We ran r2SCAN-D4/SMD//B3LYP-D4 with 12 explicit outer waters on the reaction [Pb(CH$_{2}$N$_{5}$)(H$_{2}$O)$_{4}$]⁺(aq) ⇌ [Pb(CH$_{2}$N$_{5}$)(OH)(H$_{2}$O)$_{3}$](aq) + H⁺(aq) (ligand, in any protonation state: 5-aminotetrazolate) (remark: the same calculation in ωB97M-V/SMD missed its lab check; the method's mean absolute error on like measurements is 2.6 log units) and found that its acid dissociation constant (pKa) at 25 °C is 5.2.

We ran ωB97M-V/C-PCM//B3LYP-D4 with no outer waters and a literature proton hydration energy on the solution equilibrium [Hf(C$_{2}$H$_{3}$O$_{2}$)(OH)(H$_{2}$O)$_{4}$]^2+ + H$_{2}$O <=> [Hf(C$_{2}$H$_{3}$O$_{2}$)(OH)$_{2}$(H$_{2}$O)$_{4}$]^+ + H^+ (water as solvent) (ligand, in any protonation state: acetate) (remark: the same calculation in ωB97M-V/SMD missed its lab check) and found that its acid dissociation constant (pKa) at 25 °C is -4.9.

We ran DLPNO-CCSD(T)/CBS//B3LYP-D4 plus ωB97M-V/SMD solvation with no outer waters and a literature proton hydration energy on [Au(C$_{2}$HO$_{4}$)(H$_{2}$O)] = [Au(C$_{2}$O$_{4}$)(H$_{2}$O)]⁻ + H⁺ in aqueous solution (ligand, in any protonation state: oxalate) (remark: the same calculation in ωB97M-V/SMD missed its lab check; the method's mean absolute error on like measurements is 4.4 log units) and found that its acid dissociation constant (pKa) at 25 °C is 4.4.

When the reaction [AsO$_{2}$(C$_{2}$H$_{3}$O$_{2}$)(OH)]⁻(aq) ⇌ [AsO$_{3}$(C$_{2}$H$_{3}$O$_{2}$)]²⁻(aq) + H⁺(aq) (ligand, in any protonation state: acetate) is calculated with ωB97M-V/SMD//B3LYP-D4 with no outer waters and a literature proton hydration energy (remark: this method missed its lab check; the method's mean absolute error on like measurements is 4.1 log units), the acid dissociation constant (pKa) at 25 °C is 11.2 and the ΔG°_rxn(25 °C) is 64.1 kJ/mol.

We ran DLPNO-CCSD(T)/CBS//B3LYP-D4 plus ωB97M-V/SMD solvation with no outer waters and a literature proton hydration energy on the aqueous equilibrium [As(C2H4NO2)(OH)5]⁻ ⇌ [AsO3(C2H4NO2)]²⁻ + 2 H2O + H⁺ (ligand, in any protonation state: glycinate) (remark: the same calculation in ωB97M-V/SMD missed its lab check; the method's mean absolute error on like measurements is 4.4 log units) and found that its acid dissociation constant (pKa) at 25 °C is 3.1.

When the reaction [Sc(C$_{2}$O$_{4}$)(H$_{2}$O)$_{5}$]⁺(aq) ⇌ [Sc(C$_{2}$O$_{4}$)(OH)(H$_{2}$O)$_{4}$](aq) + H⁺(aq) (ligand, in any protonation state: oxalate) is calculated with r2SCAN-D4/SMD//B3LYP-D4 with 12 explicit outer waters (remark: the same calculation in ωB97M-V/SMD missed its lab check; the method's mean absolute error on like measurements is 2.6 log units), the acid dissociation constant (pKa) at 25 °C is 6.1.

We ran r2SCAN-D4/SMD//B3LYP-D4 with 12 explicit outer waters on the reaction [Ta(C$_{2}$H$_{3}$O$_{2}$)(OH)$_{5}$]⁻(aq) ⇌ [TaO(C$_{2}$H$_{3}$O$_{2}$)(OH)$_{4}$]²⁻(aq) + H⁺(aq) (ligand, in any protonation state: acetate) (remark: the same calculation in ωB97M-V/SMD missed its lab check; the method's mean absolute error on like measurements is 2.6 log units) and found that its acid dissociation constant (pKa) at 25 °C is 7.5.

When aqueous dissociation ([Zr(H$_{2}$PO$_{4}$)(OH)(H$_{2}$O)$_{6}$]^2+ = [Zr(HPO$_{4}$)(OH)(H$_{2}$O)$_{4}$]^+ + 2 H$_{2}$O + H^+) (ligand, in any protonation state: phosphate) is calculated with ωB97M-V/SMD//B3LYP-D4 with 12 explicit outer waters (remark: this method missed its lab check; the method's mean absolute error on like measurements is 1.6 log units), the acid dissociation constant (pKa) at 25 °C is -0.7 and the ΔG°_rxn(25 °C) is -3.9 kJ/mol.

We ran ωB97M-V/SMD//B3LYP-D4 with 12 explicit outer waters on [Sr(C$_{4}$H$_{4}$O$_{6}$)(H$_{2}$O)$_{6}$] = [Sr(C$_{4}$H$_{4}$O$_{6}$)(OH)(H$_{2}$O)$_{5}$]⁻ + H⁺ in aqueous solution (ligand, in any protonation state: L-tartrate) (remark: this method missed its lab check; the method's mean absolute error on like measurements is 1.6 log units) and found that its acid dissociation constant (pKa) at 25 °C is 12.2 and its ΔG°_rxn(25 °C) is 69.9 kJ/mol.

We ran LC-ωPBE-D3(BJ)/SMD//B3LYP-D4 with no outer waters and a literature proton hydration energy on the ionization equilibrium [Ca(C$_{2}$H$_{3}$O$_{2}$)(H$_{2}$O)$_{6}$]⁺ ⇌ H⁺ + [Ca(C$_{2}$H$_{3}$O$_{2}$)(OH)(H$_{2}$O)$_{4}$] + H$_{2}$O in aqueous media (ligand, in any protonation state: acetate) (remark: the same calculation in ωB97M-V/SMD missed its lab check; the method's mean absolute error on like measurements is 4.1 log units) and found that its acid dissociation constant (pKa) at 25 °C is 17.2.

When the aqueous equilibrium [Cu(C2H3N3)2(H2O)3]²⁺ ⇌ [Cu(C2H2N3)(C2H3N3)(H2O)3]⁺ + H⁺ (ligand, in any protonation state: 1,2,4-triazole) is calculated with PBE0-D3(BJ)/SMD//B3LYP-D4 with 12 explicit outer waters (remark: the same calculation in ωB97M-V/SMD missed its lab check; the method's mean absolute error on like measurements is 2.2 log units), the acid dissociation constant (pKa) at 25 °C is 2.3.

We ran PBE0-D3(BJ)/SMD//B3LYP-D4 with no outer waters and a literature proton hydration energy on the reaction [VO(C$_{6}$H$_{7}$O$_{7}$)(OH)(H$_{2}$O)]⁺(aq) ⇌ [VO(C$_{6}$H$_{6}$O$_{7}$)(OH)(H$_{2}$O)](aq) + H⁺(aq) (ligand, in any protonation state: citrate) (remark: the same calculation in ωB97M-V/SMD missed its lab check; the method's mean absolute error on like measurements is 4.1 log units) and found that its acid dissociation constant (pKa) at 25 °C is -5.4.

When the reaction [Pt(C$_{2}$H$_{3}$O$_{2}$)(H$_{2}$O)$_{3}$]⁺(aq) ⇌ [Pt(C$_{2}$H$_{3}$O$_{2}$)(OH)(H$_{2}$O)$_{2}$](aq) + H⁺(aq) (ligand, in any protonation state: acetate) is calculated with ωB97M-V/SMD//B3LYP-D4 with no outer waters and a literature proton hydration energy (remark: this method missed its lab check; the method's mean absolute error on like measurements is 4.1 log units), the acid dissociation constant (pKa) at 25 °C is 1.2 and the ΔG°_rxn(25 °C) is 6.8 kJ/mol.

We ran LC-ωPBE-D3(BJ)/SMD//B3LYP-D4 with no outer waters and a literature proton hydration energy on the aqueous equilibrium [Ge(C2H4NO2)2(OH)2] + H2O ⇌ [Ge(C2H4NO2)2(OH)3]⁻ + H⁺ (ligand, in any protonation state: glycinate) (remark: the same calculation in ωB97M-V/SMD missed its lab check; the method's mean absolute error on like measurements is 4.1 log units) and found that its acid dissociation constant (pKa) at 25 °C is 15.3.

When the aqueous equilibrium [Au(SO4)(H2O)]⁻ ⇌ [Au(SO4)(OH)]²⁻ + H⁺ (ligand, in any protonation state: sulfate) is calculated with r2SCAN-D4/SMD//B3LYP-D4 with 12 explicit outer waters (remark: the same calculation in ωB97M-V/SMD missed its lab check; the method's mean absolute error on like measurements is 2.6 log units), the acid dissociation constant (pKa) at 25 °C is 8.0.

When [WO$_{2}$(C$_{3}$H$_{3}$O$_{4}$)$_{2}$(H$_{2}$O)] = [WO$_{2}$(C$_{3}$H$_{3}$O$_{4}$)$_{2}$(OH)]⁻ + H⁺ in aqueous solution (ligand, in any protonation state: malonate) is calculated with ωB97M-V/SMD//B3LYP-D4 with no outer waters and a literature proton hydration energy (remark: this method missed its lab check; the method's mean absolute error on like measurements is 4.1 log units), the acid dissociation constant (pKa) at 25 °C is -6.6 and the ΔG°_rxn(25 °C) is -37.4 kJ/mol.